When an isolated Nb solute atom in iridium diboride (space group Pmmn, #59) is calculated with r²SCAN, the dissolution energy of niobium is -1.47 eV, the Nb solution enthalpy at saturation is 0.97 eV and the ΔV per Nb atom is 2.0 Å3.

We ran r²SCAN on an isolated Nb solute atom in Zr₇In₃N₂ (space group Cmmm, #65) and found that its dissolution energy of niobium is 0.00 eV, its Nb solution enthalpy at saturation is 0.00 eV and its ΔV per Nb atom is 1.2 Å3.

When an isolated Nb solute atom in tungsten hemicarbide (space group Pbcn, #60) is calculated with r²SCAN, the dissolution energy of niobium is -1.13 eV, the Nb solution enthalpy at saturation is -0.14 eV and the ΔV per Nb atom is 1.9 Å3.

We ran r²SCAN on an isolated Nb solute atom in Hf₄N₃ (space group R3m, #160) and found that its dissolution energy of niobium is 0.00 eV, its Nb solution enthalpy at saturation is 0.00 eV and its ΔV per Nb atom is -2.3 Å3.

We ran r²SCAN on a dilute Nb solute in ZrTiN2 (space group R-3m) and found that its dissolution energy of niobium is -1.47 eV, its Nb solution enthalpy at saturation is 0.16 eV and its ΔV per Nb atom is -2.6 Å3.

We ran r²SCAN on a dilute Nb solute in Ta5N6 (space group P63/mcm) and found that its dissolution energy of niobium is -1.77 eV, its Nb solution enthalpy at saturation is -0.08 eV and its ΔV per Nb atom is 0.2 Å3.

When an isolated Nb solute atom in HfTi₂N₄ (space group Cmcm, #63) is calculated with r²SCAN, the dissolution energy of niobium is -3.55 eV, the Nb solution enthalpy at saturation is -0.66 eV and the ΔV per Nb atom is 2.7 Å3.

We ran r²SCAN on an isolated Nb solute atom in FeB-type hafnium monosilicide (space group Pnma, #62) and found that its dissolution energy of niobium is -1.17 eV, its Nb solution enthalpy at saturation is 0.32 eV and its ΔV per Nb atom is -3.5 Å3.